compound  space group  case  theory  remark  result
UPt2In  I4/mmm  -  r2SCAN  -  volume per atom 20.0 Å³/atom
orthorhombic VFe₂C  Pna2₁, #33  -0.75% uniaxial deformation along [100]  PBEsol  -  longest C bond length in the first coordination shell 2.399 Å; mean transverse strain ε_trans 0.276 %
monoclinic CdZrSi₂O₇  C2, #5  -4.5% uniaxial deformation along [100]  BEEF-vdW  -  CBM effective mass 0.60 m₀
orthorhombic PuSi₂  Cmmm, #65  -  LDA  doubtful: the average over energy may be far from the value at the Fermi level itself, and can even change the other way  electronic DOS in a window of about ±0.4 eV centered on the Fermi energy 1.790 states/eV per atom